Calculations on a lanthanum–yttrium defect pair (La_Al–Y_Al) in alpha-alumina (q = +1, S = 1/2, approximately C1 symmetry) with DD-PBE0 on HSE06 geometries yield a total spin population on the Al atoms of -0.01 electrons, a total spin population on the La atoms of 0.03 electrons, a total spin population on the O atoms of 0.99 electrons and a total spin population on the Y atoms of -0.01 electrons. With r2SCAN on HSE06 geometries, we obtain for a beryllium–vacancy defect pair (Be_Al–V_Al) in aluminum nitride (-1 charge state, S = 3/2, symmetry close to Cs) (remark: a state with opposed spins is lower; the ground state is unsure) a total spin population on the Al atoms of 0.01 electrons, a total spin population on the Be atoms of -0.01 electrons and a total spin population on the N atoms of 3.00 electrons. With DD-PBE0 on HSE06 geometries, we obtain for aluminum incorporated on the silicon sublattice adjacent to vanadium incorporated on the silicon sublattice in 4H-silicon carbide (4H, charge state -1, S = 1/2, hexagonal and quasi-cubic Si sites, approximately Cs symmetry) a total spin population on the Al atoms of 0.00 electrons, a total spin population on the C atoms of -0.05 electrons, a total spin population on the Si atoms of 0.07 electrons and a total spin population on the V atoms of 0.98 electrons. Calculations on an aluminum–nitrogen defect pair (Al_Hf–N_O) in HZO (Pc) (polar orthorhombic phase, alternating Hf/Zr (001) layers, charge state -1, S = 1/2, O site coordinated by 2 Hf and 1 Zr (average distance 2.11 Å), approximately C1 symmetry) with DD-PBE0 on HSE06 geometries (remark: this charge is never the stable one) yield a total spin population on the Al atoms of 0.00 electrons, a total spin population on the Hf atoms of 0.00 electrons, a total spin population on the N atoms of 0.86 electrons, a total spin population on the O atoms of 0.15 electrons and a total spin population on the Zr atoms of -0.01 electrons.